MoO3 adsorbed on Mo(321), cell cross-section 1.11 nm^2 by optB88-vdW//rev-vdW-DF2 (remark: not checked against measurements; lies above a mixture of thinner and denser layers in rev-vdW-DF2) => mean adsorption energy (per adsorbate, negative for favorable adsorption) at a surface density of 4.5 nm⁻² -6.70 eV
CH3 adsorbed on Rh(100), cell cross-section 1.16 nm^2 by r2SCAN+rVV10//rev-vdW-DF2 (remark: the surface itself rearranges; at best metastable in rev-vdW-DF2; a forced packing, past saturation) => mean adsorption energy (per adsorbate, negative for favorable adsorption) at a surface density of 13.8 nm⁻² -1.04 eV